Calculated properties

We ran BEEF-vdW on rev-vdW-DF2 geometries on an ordered monolayer of the thiol C10H5F17S (R-SH → RS* + ½ H2, R = 1H,1H,2H,2H-perfluorodecyl) on bare Au(111) (3.43 molecules per nm², 1 per cell) (remark: this kind of calculation missed its lab check; without the metal adatoms that real thiolates bind; such changes were mostly too negative; without the herringbone reconstruction) and found that its work-function modification Δϕ due to the coating is 0.09 eV.